DFT results

transition-state theory on r2SCAN+rVV10 gives the reaction O-[C4H12NSi]* + MoO2Br2 → O-MoOBr2(O[C4H12NSi])* at a full inhibitor layer of bis(dimethylamino)dimethylsilane (bound by SiMe2(NMe2)2 + H* → SiC4H12N* + C2H7N; 2.1 per nm²) on a-SiO2 slab with 4.1 surface OH per nm² (10 Pa gas pressure, 1.45 nm² cell) (remark: not checked against measurements; one patch of a glass that a learned potential made; the slab has a lower form; with estimated vibrations) a log₁₀ of the Arrhenius prefactor for the surface reaction starting from the adsorbed state, in s⁻¹, at 400 °C of 13.2 and a decadic logarithm of the rate coefficient in s⁻¹ for reaction out of the adsorbed state at 400 °C of 0.6. HSE06 + Boltzmann transport with a constant mean free path predicts that Lu5Si3 in P63/mcm (r2SCAN structure) (remark: the same calculation in r2SCAN missed its lab check) has a Hall carrier concentration n_H at 295 K (from the magnitude of the mean R_H) of 0.498 ×10²² cm⁻³ and a μ_H(295 K) per nm of mean free path of 3.46 cm² V⁻¹ s⁻¹.